First-principles data

[RPBE//rev-vdW-DF2] reaction Ru(C6H6)(chd)* → Ru(cyclo[CH2CHCHCHCHCH])(C6H6)* + H* on Ru/Si-terminated CsCl-type RuSi(110), chd: 1,3-cyclohexadiene (remark: this method puts whole depositions too far uphill): reaction energy (each species adsorbed separately) = 0.91 eV
[LAK on r2SCAN geometries] amorphous InGaZnO4 (cooled at 3 K/ps), O atom (bonded to 1 In and 3 Zn at 1.99 to 2.13 Å), defect-free, quenched sample 7 (remark: such values missed their lab check; a learned potential made the glass): quadrupole coupling C_Q of ¹⁷O = 2.36 MHz
[rev-vdW-DF2] hydrogen ingress at the θ-CuAl₂(001) surface with Al termination, 1.4 H/nm², most stable surface site → most stable subsurface site within the top 2.15 Å (remark: not checked against measurements): rate prefactor (300 °C) = 6.6e+12 s⁻¹
[a collision-limit estimate on ωB97M(2)//PBE0-D3(BJ)] gas-phase reaction SbCl2(NHtBu) → SbCl2 + NHtBu (remark: not checked against measurements): log10 of an upper bound on the high-pressure rate constant in s⁻¹ (200 °C) = -10.4, log10 of an upper bound on the high-pressure rate constant in s⁻¹ (300 °C) = -5.1, log10 of an upper bound on the high-pressure rate constant in s⁻¹ (400 °C) = -1.4
[transition-state theory on optB88-vdW//r2SCAN+rVV10] Cu₂O(100) slab with 5.6 bridge-bonded OH per nm² (native Cu oxide model), reaction O-H* + HfCp(OMe)3 → O-Hf(C5H5)(OMe)2* + MeOH (HfCp(OMe)3 = (cyclopentadienyl)trimethoxohafnium), cell footprint 1.43 nm², gas pressure set to 10 Pa (remark: r2SCAN+rVV10 missed its lab check on sticking probabilities): log10 of the net rate per site in s⁻¹, ignoring competing reactions (150 °C) = 4.1, log10 of the net rate per site in s⁻¹, ignoring competing reactions (250 °C) = 4.1, log10 of the net rate per site in s⁻¹, ignoring competing reactions (350 °C) = 3.8, log10 of the net rate per site in s⁻¹, ignoring competing reactions (450 °C) = 2.9
[r2SCAN-D4//ωB97X-D3(BJ)] the gas-phase dissociative ionization e⁻ + B(NCO)3 → B(NCO)2⁺ + NCO + 2 e⁻ (remark: not checked against measurements): thermochemical threshold energy at 0 K = 12.17 eV
[r2SCAN+rVV10] H/O/TiN(111) with a full O layer on the next-layer N sites and an H:O ratio of 1:3, H sitting on O, reaction O-H* + MoO2Cl2 → O-MoO2Cl* + HCl at a full inhibitor layer of trimethoxy(propyl)silane (bound by Si(nPr)(OMe)3 + H* → SiC5H13O2* + CH4O; 1.8 per nm²), less one molecule per cell,, surface cell area 1.62 nm² (remark: not checked against measurements): reaction energy (from the separated reactants to the separated products) = -0.28 eV
[r2SCAN on r2SCAN+rVV10 geometries] bare NiSi(010), in the setting Pnma, whose b is the shortest axis, Mo atom (bonded to 2 O and 2 Cl, and to 2 Si and 2 Ni of the surface) of intact adsorbed MoO2Cl2, coverage 0.89 per nm² (remark: the thin slab distorts; the surface is metastable, as it has a lower form): Bader charge of Mo (ground state) = 1.56 e, Bader charge of Mo (with the core hole, counting its charge) = 1.14 e, adsorbate's gain of Bader electrons with the core hole (which overstates the charge transfer) = 1.25
[HSE06-D3(BJ)//r2SCAN+rVV10] hydroxylated α-cristobalite SiO₂(101) (4.9 OH/nm², single silanols), etch step (*CH2)SiF2(CH3) + H2O(g) → *CH3 + SiF2(CH3)(OH)(g) (H2O breaking the last Si-C back bond), cell area 1.63 nm² (remark: r2SCAN+rVV10 missed its lab check on barriers): activation barrier (from the adsorbed state) = 2.37 eV, transition-state energy (relative to the separated reactants) = 1.67 eV, reverse barrier (from the adsorbed products) = 2.70 eV
[DFT-HSE06] wurtzite GaN [P63mc], Ga on N's site, charge 0, spin 1, about C3v symmetry, nucleus: Ga with 3 N at 1.96 to 1.97 Å and 1 Ga at 2.22 Å, 2.22 Å from the atom with the most spin (remark: the isotropic part lacks core polarization): isotropic ⁶⁹Ga hyperfine coupling a = -78.2 MHz, axial ⁶⁹Ga hyperfine coupling b (A∥ = a + 2b) = -1.38 MHz
[DD-PBE0] two H trapped at one O vacancy in amorphous Ga–Zn–O with an Ga:Zn cation ratio of 1:5, site average (remark: a learned potential made the glass; not checked against measurements): reaction energy per H of filling the vacancy from H2 gas (negative if favourable) (charge 0 when empty and 0 when filled, Fermi level at the conduction band minimum) = -0.05 eV, reaction energy per H of filling the vacancy from H2 gas (negative if favourable) (charge +2 when empty and 0 when filled, Fermi level at the conduction band minimum) = -0.92 eV
[r2SCAN+rVV10] hydroxylated m-HfO₂(-111) slab with 2.3 singly coordinated and 2.3 bridge-bonded OH groups per nm² of surface, surface O atom (bonded to Hf, and to Si of the adsorbate; accepting an H bond from O; level with the adsorbate-free surface's top heavy atom) beside the adsorbed product of the step O-H* + SiMe2(NMe2)2 → O-SiMe2(NMe2)* + HNMe2, adsorbed at an areal density of 0.76/nm² (remark: the product may have lower forms): bond length O-Hf = 2.04 Å, bond length O-Si (to the adsorbate) = 1.62 Å, hydrogen-bond length from H to its acceptor (accepted from O) = 2.09 Å
[r2SCAN with semicore states] amorphous In-Ga-Zn-O (In:Ga:Zn = 1:3:2), Ga atom (bonded to 4 O at 1.83 to 1.91 Å), pristine structure from quench run 4 (remark: such values missed their lab check; a learned potential made the glass): quadrupole coupling C_Q of ⁷¹Ga = -10.2 MHz
[scalar-relativistic r2SCAN] free pair of neutral selenium and molybdenum atoms, lowest-lying state found, unrestricted orbitals: net number of unpaired spins (0.35 Å apart) = 0.00, net number of unpaired spins (0.4 Å apart) = 0.00, net number of unpaired spins (0.45 Å apart) = 2, net number of unpaired spins (0.5 Å apart) = 2, net number of unpaired spins (0.6 Å apart) = 0.00, net number of unpaired spins (0.7 Å apart) = 0.00
[PBEsol ΔSCF on r2SCAN+rVV10 geometries] clean Si(100)-p(2×2) with buckled dimers, N atom (in C2H6N; bonded to 2 C, and to Si of the surface) of reacted SiH(NMe2)3 (split into C4H13N2Si (on Si) and C2H6N (on Si)), adsorbed at an areal density of 0.85/nm² (remark: its lab check passed, but had no case like this; other products may be lower): core-level N 1s binding energy (from the vacuum level of the adsorbate-free surface, calibrated to one measured line) = 403.44 eV
[ωB97M-V//ωB97X-D3(BJ)] unimolecular decomposition of GaCl₃(NH₃)(g) to GaCl₂(NH₃)(g) and Cl(g) (remark: not checked against measurements): bond dissociation energy at 0 K = 4.48 eV